## MgAgAs-type GePtTi, cobalt-on-titanium substitution, 1 in every 8 substituted
LAK results
net spin magnetic moment per cell: 5 Bohr magnetons
largest local spin magnetic moment μ_spin: 2.569 Bohr magnetons

## monoclinic NbSb₄V (Cm), (0 1 0) facet, film 5.4 angstroms in thickness
HISS results
density of states within about 0.2 eV of the Fermi energy: 0.482 states/eV per atom

## tetragonal Al₅IrRh₄ (P4/mmm), neutral aluminum vacancy (site 2 of 3), 40-atom supercell, referenced to the pure elements
MS-PBEl results
remark: doubtful: it includes the strain energy of another functional's geometry
E_f: 2.6 eV

## tetragonal CIn₂Ti₄ (I4₁/amd)
r2SCAN+rVV10 results
enthalpy of formation: -0.5 eV atom⁻¹

## orthorhombic AgAl₃Cu₄ (Pmma)
HSE06 results
density of states within about 0.4 eV of the Fermi energy: 0.197 states/eV per atom

## MnAl5 (P21/m), neutral Al interstitial, 36-atom cell
r2SCAN results
largest displacement of a host atom: 1.192 Å

## Co₂SnZr₂, (100)-oriented slab, with a thickness of about 11 Å, orientation given in the ordered crystal's own axes
SOGGA results
workfunction: 3.5 eV

## InSiTe3, sheet
HSEsol results
theoretical band gap: 1.4 eV

## Na2MgZrSe4 (P2/m), neutral Mg vacancy, 32-atom cell
r2SCAN results
remark: doubtful
net spin magnetic moment per cell: 0.490 Bohr magnetons
largest local spin magnetic moment μ_spin: 0.058 Bohr magnetons

## trigonal HfN₄TaZr₂ (P3m1), neutral zirconium vacancy (site 2 of 2), simulation box of 32 atoms
PBEsol results
density of states within about 0.4 eV of the Fermi energy: 0.319 states/eV per atom

## rhombohedral InNaSe₂ (R3̄m), (112̄0) facet, film 6.0 angstroms in thickness
PBE0@PBE results
E_vac − E_CBM: 3.2 eV

## orthorhombic Co₄HfSc₃ (Pmmm), neutral scandium-on-hafnium antisite defect, simulation box of 32 atoms
PBEsol results
density of states within about 0.4 eV of the Fermi energy: 0.562 states/eV per atom
spin polarization around the Fermi energy: 16.57 %
net spin magnetic moment per cell: 4.151 Bohr magnetons
largest local spin magnetic moment μ_spin: 0.443 Bohr magnetons

## VIn7Se8 (Pm), middle pair
r2SCAN+D3(BJ) results
net spin magnetic moment per cell: 4 Bohr magnetons
largest local spin magnetic moment μ_spin: 2.026 Bohr magnetons
pair interaction energy (negative = attractive): 0.069 eV

## NbIr3 (P63/mmc), (10-10) surface, 9.6 Å film
HSEsol results
workfunction: 4.6 eV

## orthorhombic Ag₂CdS₂Se₂Sn (Fmm2), bromine-on-sulfur substitution, 1 in every 8 substituted
SG4 results
theoretical maximum gap around the Fermi energy: 0.249 eV
theoretical ε(lowest unoccupied) − ε(highest occupied): 0.000 eV

## tetragonal CaNi₄Sn₂ (I4/mcm), iron-on-nickel substitution, 1 in every 16 substituted
r2SCAN+rVV10 results
remark: doubtful: it includes the strain energy of another functional's geometry
substitution energy: 0.8 eV

## orthorhombic MoO₃Y (Pnma), (0 0 1) facet, film 10.4 angstroms in thickness
HSE06 results
remark: not the ground state
E_surf: 1.5 J m⁻²

## Ga7P3As2Sb2 (Cm), N substituting for P (site 1 of 3), 1 in 9
HSE12 results
theoretical maximum gap around the Fermi energy: 0.259 eV
theoretical ε(lowest unoccupied) − ε(highest occupied): 0.259 eV

## AlCTa₂ MAX phase (P6₃/mmc), tin-on-aluminum substitution, 1 in every 8 substituted
HSE12 results
density of states within about 0.4 eV of the Fermi energy: 0.255 states/eV per atom

## orthorhombic Ca₂GeO₄ (Fddd)
PBEsol results
length of lattice vector a: 6.294 Å
b: 10.08 Å
c-axis lattice parameter: 12.18 Å
crystal density: 3.726 g/cm³
⟨dNN⟩: 1.920 Å
mean Ca–neighbor distance (6 nearest neighbors): 2.375 Å
expt.: Ca2GeO4 (α): density = 3.62 g/cm³

## hexagonal CuLuSi (P6₃/mmc), lanthanum-on-lutetium substitution, 1 in every 8 substituted
r2SCAN results
length of lattice vector a: 4.086 Å
c-axis lattice parameter: 7.417 Å
average nearest-neighbor distance at the 12-coordinate dopant site: 3.083 Å
ΔV_atom/V_atom: 2.958 %

## monoclinic CrF₆InSc (C2), (1 0 0) facet, film 8.7 angstroms in thickness
PBEsol+U results
remark: doubtful: it includes the strain energy of another functional's geometry
E_surf: 0.5 J m⁻²

## TaW2Mo (Imm2)
vdW-DF3-opt1 results
density of states within about 0.2 eV of the Fermi energy: 0.393 states/eV per atom
average vF: 7.847 10⁵ m/s

## tetragonal BaCoGa₆ (P4/mmm)
r2SCAN results
enthalpy of formation: -0.3 eV atom⁻¹